DFT results

According to r2SCAN ΔSCF on r2SCAN+rVV10 geometries, a surface Ga atom (bonded to 3 N, and to O of the adsorbate; level with the adsorbate-free surface's top heavy atom) beside intact adsorbed N2O on bare GaN(10-10) (coverage 1.01 per nm²) (remark: its lab check passed, but had no case like this; its calibration, in a metal, may not carry over) has an EB(Ga 2p3/2) (adsorbate-free surface E_vac = 0, calibrated to one experimental line) of 1121.98 eV.
At the one-shot HSE06 on r2SCAN+rVV10 orbitals and geometries level, an unsupported (100) thin film of fluorite-structured CeO2 (Fm-3m) with 6 cation layers (peroxide-type oxygen adsorption on both sides, 1 O per side per 29 Å² cell) (remark: not checked against measurements; the k-mesh can miss a band edge) shows a VBM depth below the mean vacuum level of the two faces of 7.54 eV.